Computed values

r2SCAN meta-GGA gives Cu₂Mg₁₁S₁₂ (#166) a bulk modulus of 82 GPa.
a dielectric-dependent hybrid + SOC predicts that CaSnO₃/PbHf₀.₅Ti₀.₅O₃ on a (001) La₀.₅Y₀.₅ScO₃ substrate has a hole barrier from the first layer into the second of -1.66 eV, a theoretical first layer's gap of 4.79 eV and a theoretical second layer's gap of 3.26 eV.
r2SCAN meta-GGA predicts that LaSi on top of Ge(110) has an interface energy of -0.886 J/m².
r2SCAN meta-GGA gives the (102) surface of Tl2Ge2O7 (P41212) a surface energy of 0.91 J/m².
r2SCAN with hybrid band edges predicts that amorphous Al0.9Zr0.1O0.94N0.4 on 4H-SiC (remark: a learned potential made the glass) has a hole barrier of 1.59 eV.
r2SCAN+rVV10 predicts that P42/mnm RuO2(100) on Fm-3m BaF2(110) has a shortest distance across of 2.10 Å and an interface dipole of 3.27 eV.
r2SCAN+rVV10 gives Pm3̄m HoTl(110) on a F4̄3m ZnS(110) substrate a shortest distance across of 2.55 Å and an interface dipole of -0.972 eV.
r2SCAN with HSE06 band edges predicts that a Ca₃Au electrode on Al₂O₃ (remark: a learned potential made the glass; doubtful) has a hole barrier of 5.11 eV.
r2SCAN+rVV10 with HSE06 band edges gives Fm-3m NaCl(100) on C2/m Sc2Si2O7(110) a valence offset (film less substrate) of 0.585 eV and a conduction offset (film less substrate) of 0.884 eV.
r2SCAN+rVV10 predicts that Fm3̄m ScSb(100) on a P4₂/mnm SnO₂(110) substrate has a shortest distance across of 1.99 Å and an interface dipole of -1.48 eV.
r2SCAN+rVV10 with HSE06 band edges gives I4/mmm ZrH2(101) on Fm-3m CdF2(111) (remark: this method failed a lab check: a barrier's change between two metals on one substrate) an electron barrier of -0.00949 eV and a hole barrier of 5.23 eV.
a dielectric-dependent hybrid + SOC predicts that CaSnO₃/PbTiO₃ on a (001) K₀.₅Ag₀.₅NbO₃ substrate (remark: this method failed a lab check: barrier for electrons) has an electron barrier from the first layer into the second of -0.666 eV.
r2SCAN+rVV10 predicts that I4₁/a BaWO₄(101) on a P4₂/mnm SnO₂(101) substrate has a work of separation of 1.02 J/m², a shortest distance across of 2.08 Å and an interface dipole of -2.17 eV.
a dielectric-dependent hybrid + SOC predicts that SrSnO₃/AgNbO₃ on a (001) KTaO₃ substrate (remark: this method failed a lab check: barrier for electrons) has an electron barrier from the first layer into the second of -0.874 eV.
r2SCAN+rVV10 with HSE06 band edges predicts that Pm3̄m BaNbO₃(110)/R3̄c GaF₃(101̄4) (remark: this method failed a lab check: a barrier's change between two metals on one substrate) has an electron barrier of 0.286 eV and a hole barrier of 7.48 eV.
a dielectric-dependent hybrid + SOC gives PbTiO3/CaSnO3 on KTaO3(001) a hole barrier from the first layer into the second of 1.86 eV, a theoretical first layer's gap of 2.37 eV and a theoretical second layer's gap of 4.83 eV.